{"formula": "amorphous SiO2 with 4.1 F per nm²", "case": "etch step (*O)SiF3 + *Si-F → *O-*Si + SiF4(g) (SiF4 leaving, with a neighbour's F; once the site has reacted with 2 HF), at the Si that starts bonded to F at 1.56, F at 1.57, F at 1.57 and O at 1.60 Å, whose 1.60 Å bond breaks, 1.45 nm² cell", "xc": "rev-vdW-DF2//r2SCAN+rVV10", "remark": "r2SCAN+rVV10 missed its lab check on barriers; one patch of a glass that a learned potential made; one site of one small amorphous model; the surface is metastable, as it has a lower form", "activation energy Ea [eV]": 3.12, "backward activation energy Ea,b (adsorbed products as reference) [eV]": 1.20}